{"compound": "LuMoO4", "space_group": "#13", "system": "spin polarization neglected", "method": "r2SCANh", "E_f [eV atom⁻¹]": -2.82}
{"compound": "CuGaMgSe3", "space_group": "#8", "method": "r2SCAN+rVV10", "G-modulus [GPa]": 23, "Young's modulus E [GPa]": 62}